Simulation summary

The (010) surface of CoAl7 (C2/m) (5.7 Å film) was studied in EAM (force field), where its γ_surf equals 1.4 J/m².
Within revPBE, the (112̄0) surface plane of CdZnSSe (P3m1, No. 156) (t_film = 8.2 Å) (remark: doubtful: it includes the strain energy of another functional's geometry) is found to have a γ_surf of 0.2 J/m².
Within LDA, the (0001) surface plane of rhombohedral Sb (t_film = 11.0 Å) is found to have a γ_surf of 0.3 J/m².
The (100) surface of NbCr3C4 (C2/m) (9.6 Å film) was studied in PET-OMat-S (machine-learned potential), where its γ_surf equals 2.1 J/m².
The (110) surface plane of zinc-blende CdTe (t_film = 9.2 Å) was studied in PBE (remark: doubtful: it includes the strain energy of another functional's geometry), where its γ_surf equals 0.2 J/m².
The (010) surface plane of W₃Mo₂ (Fmmm, No. 69) (t_film = 6.7 Å) was studied in PBEsol, where its γ_surf equals 3.5 J/m².
Within vdW-DF-cx, the (100) surface plane of Sr₄BiSb (I4mm, No. 107) (t_film = 7.5 Å) (remark: doubtful: it includes the strain energy of another functional's geometry) is found to have a γ_surf of 0.8 J/m².
Experimentally, Co (Fm-3m) has a mean surface energy of 2.282 J/m² (high temperature, near melting point). The (111) surface plane of fcc Co (t_film = 6.1 Å) was studied in MEAM (force field), where its γ_surf equals 1.9 J/m².
Within PBE, the (112̄0) surface plane of CdCoTe₂ (R3m, No. 160) (t_film = 6.4 Å) (remark: not the ground state; doubtful: it includes the strain energy of another functional's geometry) is found to have a γ_surf of 0.2 J/m².
The (100) surface plane of MgCd₄S₄Te (I4̄m2, No. 119) (t_film = 8.6 Å) was studied in WC (remark: doubtful: it includes the strain energy of another functional's geometry), where its γ_surf equals 0.4 J/m².
Within PET-OMat-S (machine-learned potential), the (010) surface of FeCu4Al5 (C2/m) (8.0 Å film) is found to have a γ_surf of 1.4 J/m².
The (110) surface of ScTaGa2As2 (F222) (4.4 Å film) was studied in PBE+rVV10L (remark: doubtful: it includes the strain energy of another functional's geometry), where its γ_surf equals 0.9 J/m².
Within WC, the (001) surface plane of rock-salt AgCl (Fm3̄m, No. 225) (t_film = 16.3 Å) (remark: doubtful: it includes the strain energy of another functional's geometry) is found to have a γ_surf of 0.2 J/m².
Within PBE, the (11-20) surface of NiCuAl (P3m1) (6.7 Å film) is found to have a γ_surf of 1.4 J/m².
The (100) surface of α-MoSi2 (I4/mmm) (6.4 Å film) was studied in LDA (remark: doubtful: it includes the strain energy of another functional's geometry), where its γ_surf equals 3.1 J/m².
Within SevenNet-0 (machine-learned potential), the (110) surface of MnFeNi2 (P4/mmm) (3.7 Å film) is found to have a γ_surf of 1.5 J/m².
Within LDA, the (101̄0) surface plane of MgSn₂Br₆ (P3̄1m, No. 162) (t_film = 6.1 Å) is found to have a γ_surf of 0.3 J/m².
Within PBEsol, the (100) surface of IrPdSi2 (Pmn21) (7.0 Å film) is found to have a γ_surf of 2.1 J/m².
The (112̄0) surface plane of VMoN₂ (P6̄m2, No. 187) (t_film = 6.9 Å) was studied in optB88-vdW (remark: doubtful: it includes the strain energy of another functional's geometry), where its γ_surf equals 2.8 J/m².
Within r2SCAN, the (112̄0) surface plane of MgZnSe₂ (P3m1, No. 156) (t_film = 6.2 Å) is found to have a γ_surf of 0.5 J/m².
The (101̄0) surface plane of TaNbC₂ (R3̄m, No. 166) (t_film = 5.4 Å) was studied in r2SCAN (remark: doubtful: it includes the strain energy of another functional's geometry), where its γ_surf equals 3.4 J/m².
When In (I4/mmm) is measured, the mean surface energy is 0.63 J/m² (generally measured just below melting point). The (001) surface plane of In (I4/mmm, No. 139) (t_film = 6.5 Å) was studied in PBE+D3(BJ) (remark: doubtful: it includes the strain energy of another functional's geometry), where its γ_surf equals 0.6 J/m².
The (001) surface plane of PdNi (Pmmn, No. 59) (t_film = 10.8 Å) was studied in SevenNet-0 (machine-learned potential), where its γ_surf equals 1.4 J/m².
Within LDA, the (001) surface plane of C54-TiSi₂ (t_film = 6.4 Å) (remark: doubtful: it includes the strain energy of another functional's geometry) is found to have a γ_surf of 2.3 J/m².